Calculated properties

| Crystal | Space group | Case | Theory | Remark | Result |
|---|---|---|---|---|---|
| trigonal RuNi | P3m1, #156 | (11-20)-oriented surface, 3.9 Å thick layer | DFT (PBEsol) | - | DOS near EF (about ±0.2 eV) 1.708 states/eV per atom; spin polarisation near the Fermi level -19.74 %; highest spin magnetic moment among all atomic sites 0.707 μB |
| trigonal HfTiSi | P31m, #157 | Vac_Si× defect (next to 6 Hf and 3 Ti), supercell size: 27 atoms | optB88-vdW | - | DOS near EF (about ±0.4 eV) 0.744 states/eV per atom |
| hexagonal Hf3Ti3GeSi2 | P-62m, #189 | - | PET-MAD-S 1.6 (machine-learned potential) | without LO-TO splitting | maximum zone-center phonon frequency (no LO-TO splitting) 343 1/cm |
| monoclinic MgCoZn12 | C2/m, #12 | Co_Zn× defect (site 2 of 4), supercell size: 28 atoms, reference: pure elements | r2SCAN meta-GGA | - | E_form 0.03 eV |
| cubic MgZnCo4S8 | F-43m, #216 | - | HSE06 hybrid DFT | - | calculated largest gap near EF 1.835 eV; calculated E_gap (HOMO-LUMO) 1.835 eV |
| monoclinic Sn2PtS4Se2 | Cm, #8 | ultrathin sheet, 2-layer | GLLB-SC | - | mh* (harmonic average over directions) 0.443 m0 |
| trigonal Sn3PtS3Se5 | P3m1, #156 | Bi_Pt defect, 1 out of 4 | DFT (PBEsol) | doubtful: it includes the strain energy of another functional's geometry | energy of substitution 0.94 eV |
| monoclinic ScSb5Se3Te6 | Cm, #8 | ultrathin sheet, 2-layer | HSE06+D3 | - | calculated minimum direct band gap 0.929 eV |
| Pt8SeS7 | P1 | - | PET-OMat-S (machine-learned potential) | - | Hill-averaged shear modulus GH 48.78 GPa; modulus of elasticity (Hill average) 131.0 GPa; highest zone-center phonon frequency of the computed cell 411.4 1/cm; enthalpy of mixing ΔH_mix from the P42/m end members PtS and PtSe 5.484 meV/atom; Voigt-Reuss-Hill Poisson ratio ν_VRH 0.342; aggregate compressional wave velocity VP 4.334 km/s |
| ilmenite-type MgGeO3 | R-3 | P substituting for Mg, 1 in 8 | r2SCAN meta-GGA | - | length of lattice vector a 4.992 Å; c 14.06 Å; average distance from the impurity site to the 6 nearest atoms 2.170 Å; relative change in mean atomic volume 4.372 % |
| Zr3Fe2Au | - | thin film exposing the (101) face, thickness ≈ 9 Å, indices referred to the ordered cell, Co substituted for the outermost Fe | r2SCAN meta-GGA | - | DOS near EF (about ±0.2 eV) 0.779 states/eV per atom; spin polarisation near the Fermi level 9.52 %; highest spin magnetic moment among all atomic sites 2.230 μB |
| orthorhombic Pd4Ag | Immm, #71 | (001)-oriented surface, 13.8 Å thick layer | HISS | - | E_vac − EF 5.18 eV |
| LaAg3In2 | P63/mmc | - | HSE06 hybrid DFT | doubtful | DOS near EF (about ±0.4 eV) 0.280 states/eV per atom |
| Mn2CoGa | F-43m | Cr substituting for Ga, 1 in 8 | r2SCAN meta-GGA | doubtful: the run may have ended in a false, metastable or unconverged electronic or spin state | DOS near EF (about ±0.4 eV) 0.567 states/eV per atom; spin polarisation near the Fermi level -20.98 %; net spin magnetic moment per cell 61.28 μB; highest spin magnetic moment among all atomic sites 3.663 μB |
| hexagonal Ni3Pt | P6_3/mmc, #194 | - | DFT (PBEsol) | - | volume per atom 11.7 Å^3/atom |
| rhombohedral KIrS2 | R-3m, #166 | Vac_K× defect, supercell size: 28 atoms, reference: pure elements | DFT-LDA | doubtful: it includes the strain energy of another functional's geometry | E_form 2.30 eV |
| tetragonal La3YGa4 | P4/mmm, #123 | C_i× defect, supercell size: 32 atoms | DFT-LDA | - | DOS near EF (about ±0.4 eV) 0.622 states/eV per atom |
| orthorhombic Fe2Pd6Cu | Fmmm, #69 | (100)-oriented surface, 3.9 Å thick layer | DFT (PBEsol) | - | E_vac − EF 4.96 eV |
| orthorhombic In4Ga4As3Sb5 | Pmm2, #25 | Sn_Sb defect (site 2 of 5), 1 out of 10 | DFT (PBEsol) | - | energy of substitution 0.43 eV |
| Ga5AlSn | P4/mmm | neutral Ga-on-Sn antisite, 28-atom cell, from the pure elements | vdW-DF2 | doubtful: it includes the strain energy of another functional's geometry | E_form -0.67 eV |
| rhombohedral RuTlF6 | R-3m, #166 | (11-20)-oriented surface, 11.6 Å thick layer | HSE06 hybrid DFT | - | E_vac − E_CBM 6.40 eV |
| Ti3Mo3Ge2Si | P-62m | (10-10) surface, 6.0 Å film | r²SCAN+SOC | - | DOS near EF (about ±0.2 eV) 0.862 states/eV per atom |
| rhombohedral thallium tin trichloride (TlSnCl3) | R3c, #161 | Ga_Sn defect, 1 out of 6 | HSE06 hybrid DFT | - | calculated largest gap near EF 0.994 eV; calculated E_gap (HOMO-LUMO) 0.000 eV |
| monoclinic Y4Ru4Ga | C2/m, #12 | - | optB88-vdW | - | DOS near EF (about ±0.4 eV) 0.836 states/eV per atom |
| RhPd4Cu5 | P4/mmm | - | DFT (PBEsol) | - | DOS near EF (about ±0.4 eV) 1.101 states/eV per atom; spin polarisation near the Fermi level -10.24 %; highest spin magnetic moment among all atomic sites 0.696 μB |
| tetragonal YGeS | I4/mmm, #139 | (100)-oriented surface, 3.7 Å thick layer | HISS | - | calculated energy gap 0.00 eV |
| orthorhombic WSnS3Se | Imm2, #44 | - | r2SCAN meta-GGA | - | calculated energy gap 0.00 eV |
| tetragonal Ir3CuZn4 | I4/mmm, #139 | - | r2SCAN meta-GGA | - | length of lattice vector a 4.228 Å; c 11.91 Å |
| triclinic TaW5Mo3 | P-1, #2 | W_Mo× defect (site 4 of 4), supercell size: 36 atoms, reference: pure elements | HSE06 hybrid DFT | doubtful: it includes the strain energy of another functional's geometry | E_form 0.05 eV |
| tetragonal Fe4Pt4Ni | I4/mmm, #139 | (110)-oriented surface, 11.4 Å thick layer | r2SCAN meta-GGA | - | DOS near EF (about ±0.2 eV) 0.742 states/eV per atom; spin polarisation near the Fermi level -53.06 %; highest spin magnetic moment among all atomic sites 3.301 μB |
| tetragonal CeTiGe | P4/nmm, #129 | - | MS-PBEl | doubtful: it includes the strain energy of another functional's geometry | ΔEf -0.60 eV/atom |
| triclinic SnSi5C2Ge4 | P1, #1 | Vac_Ge× defect (site 2 of 4), supercell size: 24 atoms, reference: pure elements | DFT-LDA | doubtful: it includes the strain energy of another functional's geometry | E_form -0.30 eV |